When an unsupported (001) nanosheet comprising 8 cationic layers of m-Hf0.5Zr0.5O2 (P21/c) (27 Å² in-plane cell with alternate Hf and Zr layers, 2 O replaced by 2 × 2 F at each of the two surfaces) is calculated with r2SCAN+rVV10 (remark: not checked against measurements; the k-mesh can miss a band edge), the ionization energy (IE) on the side with the higher vacuum energy is 9.51 eV, the ionisation energy on the lower-vacuum-level side is 9.43 eV, the depth of the conduction band minimum below the higher of the two surface vacuum levels is 5.18 eV, the electron affinity (EA) on the lower-vacuum-level side is 5.09 eV and the calculated Eg (counting any surface states) is 4.3 eV.